First-principles data

Crystal & Space group & System & Method & Remark & ²⁹Si a_iso [MHz] & A_dip(²⁹Si) (A∥ = A_iso + 2A_dip) [MHz] \\
\hline
diamond cubic Si & Fd-3m & Nb_{i}, charge 0, spin 1/2, about C3v symmetry, nucleus: Si with 4 Si at 2.33 to 2.35 Å, 4.53 Å from the atom with the most spin, mean of 3 alike & DD-PBE0 on HSE06 geometries & sensitive to the k-mesh; the isotropic part lacks core polarization & -14.3 & -0.44 \\
β-Si3N4 & P63/m & interstitial C, charge +3, spin 1/2, about Cs symmetry, nucleus: Si with 4 N at 1.67 to 1.89 Å and 1 C at 2.18 Å, 2.18 Å from the atom with the most spin, mean of 2 alike & r2SCAN on HSE06 geometries & the isotropic part lacks core polarization & -11.3 & -0.51 \\
hafnon (HfSiO4) & - & Si_{Hf}, charge +1, spin 1/2, about C1 symmetry, nucleus: Si with 4 O at 1.57 to 1.67 Å, 1.67 Å from the atom with the most spin & DD-PBE0 on HSE06 geometries & a lower, rearranged state exists; the isotropic part lacks core polarization & 28.8 & -0.89 \\
low quartz (SiO2) & - & (Ge_{Si}–N_{O}) defect complex, charge +1, spin 1, about C1 symmetry, nucleus: Si with 3 O at 1.58 Å and 1 N at 1.81 Å, 1.81 Å from the atom with the most spin & r2SCAN on HSE06 geometries & the isotropic part lacks core polarization & 22.7 & -0.24 \\
4H-SiC & P63mc & interstitial W, 4H polytype, charge +1, spin 1/2, about C3v symmetry, nucleus: Si with 4 C at 1.77 to 2.05 Å and 1 W at 2.21 Å, 2.21 Å from the atom with the most spin, mean of 3 alike & r2SCAN on HSE06 geometries & the isotropic part lacks core polarization & 10.3 & -1.83 \\
Si2N2O & Cmc21 & (O_{N}–V_{N}) defect complex, charge +1, spin 1/2, about C1 symmetry, nucleus: Si with 1 O at 1.62 Å and 2 N at 1.71 to 1.73 Å, 3.31 Å from the atom with the most spin & DD-PBE0 on HSE06 geometries & this charge is never the stable one; the isotropic part lacks core polarization & -242 & -19.1 \\
zinc-blende Si0.5Ge0.5 & - & (V_{Si}–H_{i}) defect complex, an ordered alloy, charge -2, spin 1/2, about Cs symmetry, nucleus: Si with 4 Ge at 2.40 Å, 6.19 Å from the atom with the most spin, mean of 2 alike & HSE & the isotropic part lacks core polarization & -6.81 & -0.97 \\